Computed values

With r²SCAN, we obtain for Cl diffusion along the Σ5(310)[001] symmetric tilt GB in bcc Mo (remark: this method missed its lab check) an energy of substitutional Cl above the most favourable Cl configuration there of 0.00 eV and an E(Cl interstitial or interstitialcy) − E(most stable Cl state there) of 0.16 eV.